Simulation summary

* trigonal Rb2CuNiCl6 in P-3m1, +2% (0001) biaxial strain: PBEsol+SOC net moment 0.3 μB/atom
* hexagonal FeCo4Pt in P6/mmm, +4.5% shear, axes [0001] and [11-20]: r2SCAN+rVV10 net moment 1.8 μB/atom
* monoclinic C14H24CoN2O15As4 in C2/c: PBEsol+SOC net moment 0.0 μB/atom
* trigonal CoAg in P3m1, using the CoCu cell parameters: optB88-vdW net moment 0.7 μB/atom
* orthorhombic VCo2 in Immm, using the VPt2 cell parameters: PBEsol+SOC (remark: doubtful) net moment 0.6 μB/atom
* MnNi6Mg in P-6m2: r2SCAN-L net moment 0.8 μB/atom
* trigonal TiMn2Se6 in P-3m1, using the TiMn2S6 cell parameters: hybrid DFT (HSE06) net moment 0.7 μB/atom
* trigonal V2MoO6 in P-31m, using the Ta2MoO6 cell parameters: revTPSS net moment 0.4 μB/atom